Computed values

a free-standing (001) film of 6 cation layers cut from monoclinic (P21/c) Hf0.5Zr0.5O2, Hf and Zr in alternate planes, 2×1 cell, bare, doped with 2 Lu for Hf and 1 O vacancy per 53 Å² cell, dopants in the second cation layer at the face with the lower vacuum level before doping by r²SCAN+rVV10 (remark: not checked against measurements) → avg. effective CN of Lu 5.8, average Lu–ligand distance in the first coordination shell 2.183 Å, average Bader effective charge of Lu 2.10 e, minimum Lu–Lu separation 3.51 Å, shortest Lu–vacancy distance d(Lu–V_O) 2.08 Å, change in bond vectors far from the dopant atoms (mean) 0.06 Å